DFT results

| formula | system | theory | remark | ionization potential change ΔI compared with the bare slab (bulk valence band top to vacuum level, both faces averaged) [eV] |
|---|---|---|---|---|
| freestanding (112)-oriented tetragonal ZrO2 (P42/nmc) thin film with a thickness of 8 cation layers | 1 O replaced with 1 NH per face per 37 Å² surface unit cell, indices based on a 3.6 × 3.6 × 5.2 Å unit cell | HSE06 on r2SCAN+rVV10 geometries | not checked against measurements; the bare film is only metastable; sensitive to the arrangement of H | -0.62 |